First-principles data

rhombohedral Nb2V3Al (R-3m, No. 166), Mo-for-vanadium substitution (Mo_V), 1 in every 12 substituted | r2SCAN meta-GGA | lattice constant a: 4.920 Å | lattice constant c: 13.16 Å | mean distance from the doped site to its 6 nearest neighbours: 2.534 Å | change in volume per atom: 0.729 %
Fr2KAlCl6 (Fm-3m), Sr substituting for K, 1 in 4 | r2SCAN meta-GGA | lattice constant a: 10.73 Å | mean distance from the doped site to its 6 nearest neighbours: 2.897 Å | change in volume per atom: 0.995 %
Mn2Fe2Co (R-3m) | DFT (PBEsol) | lattice constant a: 2.421 Å | lattice constant c: 29.74 Å | density: 9.254 g/cm³ | mean distance to the nearest neighbour: 2.390 Å | shortest distance between two atoms: 2.383 Å
Zr4NiCu (I422), Ta substituting for Zr, 1 in 16 | r2SCAN meta-GGA | lattice constant a: 6.556 Å | lattice constant c: 5.140 Å | mean distance from the doped site to its 15 nearest neighbours: 3.127 Å | change in volume per atom: -1.204 %
orthorhombic AsOF (Pna21, No. 33) | HSE06+D3 (remark: doubtful: two programs disagree under rVV10) | lattice constant a: 6.316 Å | lattice constant b: 7.805 Å
Co2Si (Pnma), Pd substituting for Co (site 2 of 2), 1 in 16 | r2SCAN meta-GGA | lattice constant a: 4.889 Å | lattice constant b: 3.728 Å | lattice constant c: 7.037 Å | mean distance from the doped site to its 13 nearest neighbours: 2.579 Å | change in volume per atom: 2.409 %
beta-CdC2O4, B-for-C substitution (BC), 1 in every 8 substituted | HSE06 hybrid DFT | lattice constant a: 6.013 Å | lattice constant b: 5.424 Å | lattice constant c: 6.490 Å | mean distance from the doped site to its 2 nearest neighbours: 1.292 Å | change in volume per atom: 1.504 %
monoclinic CdZn5Se4Te2 (Cm, No. 8) | r2SCAN meta-GGA | lattice constant a: 15.47 Å | lattice constant b: 4.149 Å | lattice constant c: 9.939 Å